Formula  Space group  Functional  Result
Dy6Ni2Sn  Immm  r²SCAN  unscreened free-electron (Drude) plasma energy 1.72 eV; smallest principal Drude plasma energy ħω_p 1.55 eV; lowest-energy plasmon 13.21 eV; LSPR quality factor −ε′/ε″ (λ = 633 nm) 0.12; solar-weighted absorptance of an optically thick sample 44 %; daylight transmission at 10 nm thickness 28 %
C7H6AgF3N2O2  P-1  r2SCAN+rVV10  nearest-neighbour N–H distance 1.02 angstrom; nearest-neighbour C–H distance 1.08 angstrom; nearest-neighbour C–O distance 1.24 angstrom; nearest-neighbour C–F distance 1.34 angstrom; nearest-neighbour C–N distance 1.34 angstrom; nearest-neighbour Ag–N distance 2.25 angstrom
SrMnSi4O10  P4/ncc  r2SCAN+U  enthalpy of formation -3.04 eV/atom
Ta5FeRu4  P4/mmm  r²SCAN  Fe-site V_zz 3.59 ×10²¹ V/m²; asymmetry parameter of the electric field gradient at Fe 0.00
YPdGa  P-6m2  r²SCAN  volume-normalised absorption cross-section of a small spherical particle in water over 400–700 nm 33 μm²/μm³; volume-normalised absorption cross-section of a small spherical particle in water over 700–1350 nm 4.6 μm²/μm³
BaLa5Se6  C2/m  r2SCAN+rVV10  average atomic basin volume of barium from Bader analysis 26.1 Å^3; average atomic basin volume of lanthanum from Bader analysis 23.9 Å^3; average atomic basin volume of selenium from Bader analysis 33.9 Å^3
Rb3Pr2NdO6  C2/m  r²SCAN  average atomic basin volume of rubidium from Bader analysis 24.7 Å^3; average atomic basin volume of praseodymium from Bader analysis 18.1 Å^3; average atomic basin volume of neodymium from Bader analysis 17.4 Å^3; average atomic basin volume of oxygen from Bader analysis 17.0 Å^3
ordered Ba0.75Sr0.25Y2CuO5  Pm  r²SCAN  B/G 1.94; longitudinal sound velocity v_L 6.08 km s⁻¹; transverse wave speed c_T 3.36 km s⁻¹; mean sound speed 3.75 km s⁻¹; T_D 468 K; glass limit of κ_lat 1.3 W/m·K
HfZrCu2Ga2  P-6m2  r²SCAN  R(450 nm) 44 %; R(550 nm) 49 %; R(633 nm) 53 %; R(650 nm) 54 %
Ba2Pt4GaSb3  P-4m2  r²SCAN  average Bader charge of Ba 1.30 e; average Bader charge of Pt -1.02 e; average Bader charge of Ga 0.47 e; average Bader charge of Sb 0.33 e
ZnTe2O5  Pbcn  r²SCAN  B/G 2.21; longitudinal sound velocity v_L 4.47 km s⁻¹; transverse wave speed c_T 2.38 km s⁻¹; mean sound speed 2.66 km s⁻¹; T_D 323 K; glass limit of κ_lat 0.86 W/m·K
RbLiMgPo2  I-4m2  r2SCAN+rVV10  in-plane electron effective mass m*_ab 0.17 m_0; m_e* along c 0.16 m_0